{"compound": "fluorite-type CoSi₂", "system": "He diffusing interstitially, path: the lowest for long-range travel", "method": "PBEsol", "remark": "it may have changed its form; not checked against measurements", "migration barrier at -1% strain under uniaxial stress along [100] in the most favourable orientation [eV]": 3.195}
{"compound": "aqueous Si(OSiH3)(SiH3)(OH)-H", "system": "before any attack on the bond shown by the dash", "method": "B3LYP-D4/C-PCM", "Si-H distance (bond to the leaving group) [Å]": 1.478}
{"compound": "InGaZnO₄ quenched into the amorphous state at 3 K ps⁻¹", "system": "In atom (bonded to 4 O; to 5 O without the defect; 2.21 Å from the defect) at an O vacancy (charge +2; the missing O was bonded to 1 In, 1 Ga and 2 Zn; nearest metals Zn at 2.1 Å, In at 2.2 Å, Zn at 2.3 Å, Ga at 2.6 Å and Ga at 3.6 Å)", "method": "LAK on r²SCAN geometries", "remark": "such values missed their lab check, which had only other elements; a learned potential made the glass; includes a lasting rearrangement of the glass; the sign means little, as η is near 1", "quadrupole coupling C_Q of ¹¹⁵In [MHz]": 198}
{"compound": "the first transition state in the aqueous oxidation of the Si-Si bond of SiH2(OH)-SiH2CH3 (a cluster model of carbon-doped silicon) by HO2⁻", "system": "3 further explicit waters, etchant at 1 mol/L, multistep oxidation; at this point: Si-O forms", "method": "B3LYP-D4/C-PCM", "Si-Si distance (bond to the leaving group) [Å]": 2.343, "magnitude of the imaginary frequency [cm-1]": 64, "Si-O distance (forming bond) [Å]": 2.271, "angle between the forming bond and the bond to the leaving group [degrees]": 81}
{"compound": "the (21-31) twin boundary in AlB2-type TiB2", "method": "PBEsol", "remark": "not checked against measurements", "work of separation [J/m²]": 5.61}
{"compound": "a-In₂O₃:H_i", "system": "Fermi level at the conduction band edge, relative to ½H₂", "method": "HSE06 (relaxed in HSE06)", "remark": "a learned potential made the glass; the activation energy is too high, to judge by measurements", "standard deviation over samples of the lowest formation energy plus long-range migration barrier (charge +1) [eV]": 0.07}
{"compound": "α-cristobalite SiO2(101) with 4.9 Si-H per nm²", "system": "reaction Si-H* + HfCl4 → Si-Cl* + HfHCl3, 1.63 nm² cell", "method": "optB88-vdW//r²SCAN+rVV10", "remark": "r2SCAN+rVV10 missed its lab check on barriers", "activation barrier (from the adsorbed state) [eV]": 1.16, "transition-state energy (relative to the separated reactants) [eV]": 0.65}
{"compound": "hydroxylated m-ZrO₂(1̄11) surface (4.5 bridging OH/nm²)", "system": "reaction O-H* + MoCl5 → O-MoCl4* + HCl at a full inhibitor layer of butanethiol (bound by BuSH + OH* → C4H9S* + H2O; 3.0 per nm²), less one molecule per cell,, 1.33 nm² supercell, gas pressure 10 Pa", "method": "transition-state theory on rev-vdW-DF2//r²SCAN+rVV10", "remark": "not checked against measurements; from a constrained structure, not a true saddle; the true top may be higher; with estimated vibrations", "log10 of the net rate per site in s⁻¹, ignoring competing reactions (250 °C)": -1.4, "log10 of the net rate per site in s⁻¹, ignoring competing reactions (400 °C)": 1.9, "log10 of the net rate per site in s⁻¹, ignoring competing reactions (550 °C)": 2.1}
{"compound": "Ir(CH₂CHCH₂)(CO)₃* → Ir(CH₂CHCH)(CO)₃* + H* step on the Si-terminated IrSi(011) slab (axes b < a < c)", "method": "harmonic transition-state theory on r²SCAN+rVV10//rev-vdW-DF2", "remark": "the same calculation in rev-vdW-DF2 missed its lab check on barriers", "log10 of the forward rate constant in s⁻¹ (200 °C)": -4.2, "log10 of the forward rate constant in s⁻¹ (300 °C)": -1.1, "log10 of the forward rate constant in s⁻¹ (400 °C)": 1.2, "log10 of the backward rate constant in s⁻¹ (300 °C, per site at unit coverages)": 0.6, "log10 of the reaction probability per collision from the gas (300 °C)": 0.0}
{"compound": "amorphous multicomponent oxide with In, Ga and Zn cations in a mole ratio of 3:1:1", "system": "O atom (bonded to 1 In, 1 Ga and 1 Zn; 2.82 Å from the defect) at an O vacancy holding one H (charge +1; as H on metal; the missing O was bonded to 1 In and 3 Zn; nearest metals In at 2.0 Å, Zn at 2.1 Å, Zn at 2.2 Å, Zn at 2.7 Å and Zn at 3.2 Å)", "method": "r2SCAN", "remark": "not checked against measurements; a learned potential made the glass; without the cell's charged background, about 0.2 eV higher per unit of positive charge; with the core hole its sign may differ", "initial-state O 1s binding-energy shift (relative to its element's mean in the defect-free film) [eV]": 0.37, "initial-state O 1s binding-energy shift (relative to the same atom without the defect) [eV]": 0.15}
{"compound": "the 180° domain wall on (100) in polar orthorhombic (Pca21) Hf0.5Zr0.5O2", "system": "with the tetragonal pattern kept and the polar layers shifted by half a cell, cations ordered in planes that alternate along c, at -1% biaxial strain across the polar axis", "method": "HSE06 on r²SCAN+rVV10 geometries", "remark": "not checked against measurements", "calculated band gap (of a single domain, on the supercell's k-mesh) [eV]": 5.64, "calculated band gap (with the walls, on the supercell's k-mesh) [eV]": 5.60, "valence band edge relative to a single domain's [eV]": 0.02, "conduction band edge relative to a single domain's [eV]": -0.02}
{"compound": "surface dissociation step CH₃CN* + * → CH₃C* + N* on Al/Ni-terminated NiAl(110)", "method": "harmonic transition-state theory on r²SCAN+rVV10//rev-vdW-DF2", "remark": "the same calculation in rev-vdW-DF2 missed its lab check on barriers", "log10 of the forward rate constant in s⁻¹ (200 °C)": -4.8, "log10 of the forward rate constant in s⁻¹ (300 °C)": -1.8, "log10 of the forward rate constant in s⁻¹ (400 °C)": 0.4, "log10 of the backward rate constant in s⁻¹ (300 °C, per site at unit coverages)": -0.2, "log10 of the reaction probability per collision from the gas (300 °C)": -6.8}